First-principles data

Calculations on neutral antisite gallium on the tellurium sublattice (site 1 of 6) in In6GaTe6Se (space group Cm, #8) (42 atoms per supercell) with DFT-PBEsol yield an average outward displacement of the defect's nearest neighbors of -0.239 Å and a maximum change in position of a host atom of 0.514 Å.

With r2SCAN+D3(BJ), we obtain for a neutral platinum vacancy (site 3 of 4) in VPt4SSe9 (space group P3m1, #156) (45 atoms per supercell) an average outward displacement of the defect's nearest neighbors of 0.034 Å and a maximum change in position of a host atom of 0.334 Å.

With DFT-r2SCAN, we obtain for a neutral gallium vacancy (site 1 of 3) in Ga3Al5P2As6 (space group R3m, #160) (48 atoms per supercell) an average outward displacement of the defect's nearest neighbors of -0.222 Å and a maximum change in position of a host atom of 0.228 Å.

Calculations on neutral antisite arsenic on the phosphorus sublattice (site 1 of 2) in TaNbAsP (space group P1, #1) (24 atoms per supercell) with DFT-r2SCAN yield an average outward displacement of the defect's nearest neighbors of 0.044 Å and a maximum change in position of a host atom of 0.048 Å.

With DFT-r2SCAN, we obtain for a neutral silver vacancy in Au3Ag (space group Pmm2, #25) (32 atoms per supercell) an average outward displacement of the defect's nearest neighbors of -0.042 Å and a maximum change in position of a host atom of 0.080 Å.

With DFT-r2SCAN, we obtain for neutral antisite arsenic on the tin sublattice in Y10Sn3As3 (space group P-62m, #189) (32 atoms per supercell) an average outward displacement of the defect's nearest neighbors of -0.043 Å and a maximum change in position of a host atom of 0.087 Å.

With DFT-r2SCAN, we obtain for a neutral nitrogen vacancy in RbVN2 (space group Fd-3m, #227) (32 atoms per supercell) an average outward displacement of the defect's nearest neighbors of -0.093 Å and a maximum change in position of a host atom of 0.166 Å.

With DFT-r2SCAN, we obtain for a neutral Sc vacancy (site 1 of 3) in Sc7P3 (space group P63mc) (40-atom cell) an average outward displacement of the defect's nearest neighbors of 0.025 Å and a maximum change in position of a host atom of 0.374 Å.

With DFT-r2SCAN, we obtain for a neutral oxygen vacancy (site 2 of 3) in SrIrZnO5 (space group C2/c, #15) (32 atoms per supercell) (remark: doubtful) an average outward displacement of the defect's nearest neighbors of 0.238 Å and a maximum change in position of a host atom of 0.437 Å.

With DFT-r2SCAN, we obtain for a neutral nitrogen vacancy in Ti6N (space group P-31m, #162) (28 atoms per supercell) an average outward displacement of the defect's nearest neighbors of 0.022 Å and a maximum change in position of a host atom of 0.026 Å.

With DFT-r2SCAN, we obtain for a neutral titanium vacancy (site 2 of 2) in Ti3NbGe8 (space group C222, #21) (24 atoms per supercell) an average outward displacement of the defect's nearest neighbors of -0.035 Å and a maximum change in position of a host atom of 0.123 Å.

Calculations on neutral antisite aluminum on the titanium sublattice (site 1 of 2) in Al4Ti3C6 (space group R-3m, #166) (52 atoms per supercell) with DFT-r2SCAN yield an average outward displacement of the defect's nearest neighbors of 0.012 Å and a maximum change in position of a host atom of 0.018 Å.

Calculations on neutral antisite lithium on the silicon sublattice in LiScNiSi (space group F-43m, #216) (32 atoms per supercell) with DFT-r2SCAN yield an average outward displacement of the defect's nearest neighbors of 0.058 Å and a maximum change in position of a host atom of 0.097 Å.

With DFT-r2SCAN, we obtain for a neutral Al vacancy (site 1 of 2) in AlB2P3 (space group P3m1) (36-atom cell) an average outward displacement of the defect's nearest neighbors of -0.270 Å and a maximum change in position of a host atom of 0.343 Å.

With DFT-r2SCAN, we obtain for a neutral N vacancy (next to 3 Ta and 3 W) in Ta2WCN2 (space group P3m1) (24-atom cell) an average outward displacement of the defect's nearest neighbors of 0.003 Å and a maximum change in position of a host atom of 0.028 Å.

Calculations on a neutral silicon vacancy (site 1 of 3) in ordered Ge1.5Si1.5C (space group Pmm2, #25) (32 atoms per supercell) with DFT-r2SCAN yield an average outward displacement of the defect's nearest neighbors of -0.284 Å and a maximum change in position of a host atom of 0.389 Å.

Calculations on a neutral nitrogen vacancy (next to 4 In) in ordered In0.75Al0.25N (space group Pmm2, #25) (32 atoms per supercell) with DFT-r2SCAN yield an average outward displacement of the defect's nearest neighbors of -0.083 Å and a maximum change in position of a host atom of 0.106 Å.

Calculations on a neutral gold vacancy in Sr2Ca2Au (space group C2/m, #12) (30 atoms per supercell) with DFT-r2SCAN yield an average outward displacement of the defect's nearest neighbors of -0.030 Å and a maximum change in position of a host atom of 0.220 Å.

Calculations on a neutral tin vacancy in ZrTaSn2Se8 (space group P2/m, #10) (36 atoms per supercell) with r2SCAN+D3(BJ) (remark: doubtful: the cell, or its vacuum, may be too small for this result) yield an average outward displacement of the defect's nearest neighbors of 0.017 Å and a maximum change in position of a host atom of 0.718 Å.

Calculations on a neutral arsenic vacancy (site 3 of 5) in In3Al3As5Sb (space group P3m1, #156) (36 atoms per supercell) with DFT-r2SCAN yield an average outward displacement of the defect's nearest neighbors of -0.302 Å and a maximum change in position of a host atom of 0.399 Å.

Calculations on neutral antisite aluminum on the arsenic sublattice in B3 AlAs (32 atoms per supercell) with DFT-r2SCAN yield an average outward displacement of the defect's nearest neighbors of 0.107 Å and a maximum change in position of a host atom of 0.107 Å.

Calculations on a neutral Ga-on-Sb antisite (site 1 of 4) in GaAl5Sb6 (space group Pmm2) (48-atom cell) with DFT-r2SCAN yield an average outward displacement of the defect's nearest neighbors of -0.154 Å and a maximum change in position of a host atom of 0.162 Å.

Calculations on neutral antisite molybdenum on the zirconium sublattice (site 2 of 4) in HfZr4MoN6 (space group Pm, #6) (24 atoms per supercell) with DFT-r2SCAN yield an average outward displacement of the defect's nearest neighbors of -0.052 Å and a maximum change in position of a host atom of 0.054 Å.

Calculations on a neutral Ni-on-P antisite in Ni2PO5 (space group Fddd) (32-atom cell) with DFT-PBEsol yield an average outward displacement of the defect's nearest neighbors of 0.202 Å and a maximum change in position of a host atom of 0.271 Å.

Calculations on a neutral niobium vacancy in ZrTiNbN3 (space group I4mm, #107) (30 atoms per supercell) with DFT-r2SCAN yield an average outward displacement of the defect's nearest neighbors of 0.052 Å and a maximum change in position of a host atom of 0.149 Å.

With DFT-r2SCAN, we obtain for a neutral copper vacancy (site 2 of 2) in Ti4AgCu3Al4 (space group Amm2, #38) (36 atoms per supercell) an average outward displacement of the defect's nearest neighbors of -0.016 Å and a maximum change in position of a host atom of 0.163 Å.

Calculations on a neutral oxygen vacancy (site 5 of 10) in triclinic hilgardite (Ca2H2B5O10Cl) (space group P1, #1) (40 atoms per supercell) with DFT-r2SCAN yield an average outward displacement of the defect's nearest neighbors of -0.230 Å and a maximum change in position of a host atom of 0.427 Å.

Calculations on a neutral Pd-on-Zr antisite in LaZrPd6 (space group P4/mmm) (32-atom cell) with DFT-r2SCAN yield an average outward displacement of the defect's nearest neighbors of 0.001 Å and a maximum change in position of a host atom of 0.080 Å.

Calculations on a neutral selenium vacancy (site 4 of 4) in Mo3VSe8 (space group P-6m2, #187) (36 atoms per supercell) with r2SCAN+rVV10 yield an average outward displacement of the defect's nearest neighbors of -0.001 Å and a maximum change in position of a host atom of 0.071 Å.

With DFT-r2SCAN, we obtain for neutral antisite selenium on the tellurium sublattice in Rb2TeSe2 (space group Cc, #9) (30 atoms per supercell) an average outward displacement of the defect's nearest neighbors of -0.052 Å and a maximum change in position of a host atom of 0.088 Å.

Calculations on neutral antisite arsenic on the indium sublattice (site 3 of 3) in In6N5As (space group P31m, #157) (36 atoms per supercell) with DFT-r2SCAN yield an average outward displacement of the defect's nearest neighbors of 0.014 Å and a maximum change in position of a host atom of 0.220 Å.

Calculations on a neutral Al vacancy (site 2 of 3) in Zr2NiAl8 (space group P4/mmm) (33-atom cell) with DFT-r2SCAN yield an average outward displacement of the defect's nearest neighbors of -0.033 Å and a maximum change in position of a host atom of 0.060 Å.